When the ligand transfer F* + SOCl2 → Cl* + SOFCl, which hands Cl to a top Sc atom (originally bonded to 5 F) on ScF$_{3}$(100) slab at its fivefold-coordinated site (1.62 nm² surface cell) is calculated with r²SCAN+rVV10, the Cl-Sc separation at the saddle point (bond formed in the reaction) is 2.45 Å, the S-F separation at the saddle point (bond formed in the reaction) is 2.14 Å, the interatomic S-Cl distance in the activated complex (bond cleaved by the reaction) is 2.79 Å and the lower bound on the imaginary frequency of the transition state is 94 cm-1.